First-principles data

1. Al2Ir2NiRu3(110) (P4/mmm, tetragonal), 9.6 Å thick layer: SevenNet-0 (machine-learned potential) surface formation energy 2.19 J m⁻²